MS0 gives Cs2Zn2SnTe4 (cesium zinc tin telluride) (C2/m, #12) a calculated direct gap E_g,dir of 1.030 eV.

DFT-HSE06 gives K3AlGa2O6 (potassium aluminum gallium oxide) (C2/m, #12) a calculated direct gap E_g,dir of 5.568 eV and a hole conductivity effective mass (directional harmonic mean) of 1.568 m0.